Calculations on a single gas-phase pair of neutral Rh and W atoms (lowest potential curve found, separated-atom asymptote set to zero) with scalar-relativistic CCSD(T) (remark: not checked against measurements; less sure, as one determinant describes the pair poorly) yield an interaction energy (1 Å apart) of 225.5 eV.
With scalar-relativistic ωB97M-V, we obtain for an isolated Os⁰–Os⁰ atom pair (lowest potential curve found, separated-atom asymptote set to zero) (remark: not checked against measurements; lacks spin-orbit coupling, which matters here) an interaction energy (1.8 Å apart) of 0.419 eV and an interaction energy (2 Å apart) of -1.529 eV.